Simulation summary

formula; space group; system; method; result
AlB3As4; P-43m; -; mBJ; computed E_gap 1.3 eV
ZrNiSi2; Pmn2_1; (001) biaxial strain, ε = -0.8%; PBE+rVV10L; electronic DOS in a window of about ±0.2 eV centered on the Fermi energy 0.300 states/eV per atom
TaW2; Fmmm; -; PBE; volume per atom 17 Å³ per atom
ordered Sn0.5Ge0.5; F-43m; -; LDA; volume per atom 28 Å³ per atom